First-principles data

Sn₂InV₉ (space group P3̄c1, no. 165) by DFT (PBEsol) → bulk modulus K 172 GPa
V₂LaBaO₆ (space group P4/mmm, no. 123) by r2SCAN meta-GGA → bulk modulus K 192 GPa